First-principles data

formula & symmetry & method & ε′(633 nm) & imaginary dielectric function ε2(633 nm) \\
\hline
tetragonal Y2PtCu3Ga4 & P-4m2 & DFT (r2SCAN) & -11 & 12 \\
tetragonal Ca2NbIr4Ge3 & P-4m2 & DFT (r2SCAN) & 0.87 & 18 \\
Ca7Mg & I4/mmm & DFT (r2SCAN) & -9.6 & 4.2 \\
Li4AgCu3F12 & Im-3 & r2SCAN+U & 2.1 & 0.37 \\
B1 AgF & - & DFT (r2SCAN) & 4.9 & 1.7 \\
monoclinic NbO2 & C2 & DFT (r2SCAN) & 5.1 & 4.1 \\
orthorhombic Pd3Ga & Cmcm & DFT (r2SCAN) & -7.7 & 18 \\
tetragonal La4HfAs5 & I4 & r2SCAN+rVV10 & 10 & 9.8 \\
Y3ScAg4 & P4/mmm & DFT (r2SCAN) & -3.6 & 6.4 \\
Sr2Ag3AuZn4 & P-4m2 & DFT (r2SCAN) & -17 & 13 \\
stannite Cu2HgSnS4 & - & DFT (r2SCAN) & 6.6 & 5.5 \\
tetragonal Ag4In3 & I4/mmm & DFT (r2SCAN) & -20 & 20 \\
rhombohedral AuSb2Te & R-3m & r2SCAN+rVV10 & -31 & 12 \\
tetragonal AgGaAl5 & P4/mmm & DFT (r2SCAN) & -32 & 33 \\
hexagonal Zr4SnC2S & P-6m2 & DFT (r2SCAN) & -0.92 & 15 \\
AgNb2Se4 & P3m1 & r2SCAN+rVV10 & 13 & 3.6 \\